compound; case; theory; remark; result
otherwise H-covered Si(001)-2×1 with rebonded SB steps; reaction Si2H6(g) → SiH3* + SiH3* (dissociative adsorption) at the two atoms of the upper terrace's last dimer (bare Si and bare Si), 4.73 nm² cell; RPBE//r2SCAN+rVV10; r2SCAN+rVV10 missed its lab check on barriers; "activation barrier (from the adsorbed state) 0.54 eV; transition-state energy (relative to the separated reactants) 0.65 eV; reverse barrier 2.54 eV; overall barrier (largest rise from any state to a later one) 0.65 eV"
OH-terminated amorphous SiO2 (4.1 OH nm⁻²); reaction O-H* + HfCp(OMe)3 → O-Hf(C5H5)(OMe)2* + MeOH (HfCp(OMe)3 = (cyclopentadienyl)trimethoxohafnium), A = 1.45 nm² per cell; optB88-vdW//r2SCAN+rVV10; "r2SCAN+rVV10 missed its lab check on barriers; one patch of a glass that a learned potential made; the slab has a lower form"; "activation barrier (from the adsorbed state) 0.40 eV; transition-state energy (relative to the separated reactants) -1.27 eV"
Si(001)-(2×1):H; reaction H* + H* → H2(g) (recombinative desorption) at the two atoms of one dimer (Ge-H and Ge-H), A = 2.36 nm² per surface cell; RPBE//r2SCAN+rVV10; r2SCAN+rVV10 missed its lab check on barriers; "activation barrier 2.08 eV; reverse barrier (from the adsorbed products) 1.03 eV"
β-Si3N4(0001) with 6.0 × 10^14 cm⁻² NH2 and 6.0 × 10^14 cm⁻² NH; etch step (*N)2(*NH)Si(NH2) + HF(g) → (*N)2(*NH)SiF + NH3(g) (HF replacing NH2, with a neighbouring group of the surface as the proton's relay), surface area of 1.50 nm² per cell; RPBE//r2SCAN+rVV10; "r2SCAN+rVV10 missed its lab check on barriers; a higher saddle may lie on the way; the saddle covers only a later part of the step"; "activation barrier (from the adsorbed state) 1.77 eV; transition-state energy (relative to the separated reactants) 1.27 eV"